formula; space group; system; method; result
monoclinic Ta2RuRh intermetallic; #12; 99Ru Mössbauer spectrum; r2SCAN; "isomer shift (IS) at the Ru site relative to Ru metal 0.03 mm/s; e²qQ for Ru -0.24 mm/s; electric field gradient Vzz at Ru -3.12 ×10²¹ V/m²; (Vxx − Vyy)/Vzz at the Ru site 0.87"
monoclinic CrSnSe4 (chromium tin selenide); #12; -; r2SCAN+rVV10; occupied Se 4p band center relative to the Fermi level -2.32 eV
rhombohedral Na2ReBr6 (sodium rhenium bromide); #148; -; r2SCAN+rVV10; "Re–Br nearest-neighbor distance 2.53 Å; Na–Br nearest-neighbor distance 2.91 Å"
meridianiite-type MgCrO4·11H2O; -; -; r2SCAN+rVV10; "electron effective mass mn* (density of states) 11 m_e; effective density of states at the conduction band edge at 300 K 9.1e+20 cm⁻³; gap to the next-higher conduction band 0.00 eV; m*_DOS,h 19 m_e; effective DOS Nv (T = 300 K) 2e+21 cm⁻³; ΔE(VB1–VB2) 0.00 eV"
monoclinic Sr6Ag2NS; #14; -; r2SCAN+rVV10; "average Bader volume of Sr 23.4 Å3; average Bader volume of Ag 56.6 Å3; average Bader volume of N 22.7 Å3; average Bader volume of S 34.9 Å3"
monoclinic K2NpGeS4; #10; -; r2SCAN+rVV10; magnitude of the spin contribution to the neptunium magnetic moment in the presence of SOC 2.79 μ_B
cubic Ra2YIrO6 (radium yttrium iridium oxide); #225; -; r2SCAN; "C_abs/V of a small sphere in water (400–700 nm) 10 μm²/μm³; C_abs/V of a small sphere in water (700–1350 nm) 0.71 μm²/μm³"
orthorhombic Cs3MnO4 (cesium manganese oxide); #44; -; r2SCAN+U; "B/G 2.52; speed of sound (longitudinal) 2.95 km s⁻¹; transverse speed of sound 1.50 km s⁻¹; mean sound velocity vm 1.68 km s⁻¹; Debye temperature (ΘD) 175 K; lower limit of lattice thermal conductivity 0.40 W/m-K"
orthorhombic Ag4AuSn intermetallic; #38; -; r2SCAN; "Sn 5p PDOS per atom integrated over occupied states 3.1; occupied Sn 5p band center relative to the Fermi level -3.62 eV"
triclinic C16H12O5; #2; -; HSE06; calculated energy gap 2.37 eV
orthorhombic Ti2NiPd6 intermetallic; #69; -; r2SCAN; volume 14.5 A^3/atom
monoclinic PbVI4 (lead vanadium iodide); #12; -; r2SCAN+U+rVV10; "V–I nearest-neighbor distance 2.89 Å; Pb–I nearest-neighbor distance 3.19 Å"
orthorhombic Gd3MnB7 (gadolinium manganese boride); #63; -; r2SCAN; net spin moment 1.88 μB/atom
monoclinic Ba2PdBi2 intermetallic; #12; -; r2SCAN+rVV10; "partial DOS of Ba 5d states at EF per eV and Ba atom 0.40; partial DOS of Pd 4d states at EF per eV and Pd atom 0.23; partial DOS of Bi 6s states at EF per eV and Bi atom 0.034; partial DOS of Bi 6p states at EF per eV and Bi atom 0.53"
triclinic C10H18N2O7Zn; #2; -; HSE06; calculated energy gap 4.81 eV
orthorhombic LiY2Ti2O5S2; #71; -; r2SCAN; "C_abs/V of a small sphere in water (400–700 nm) 1.2 μm²/μm³; C_abs/V of a small sphere in water (700–1350 nm) 7.8 μm²/μm³"